DFT results

tetragonal AlHf₄InPt₄Sb₂ [I4̄, no. 82] | HSE06 | formation energy: -1.17 eV/atom
CrCo3S4 [P-43m] | PBEsol | formation energy: -0.55 eV/atom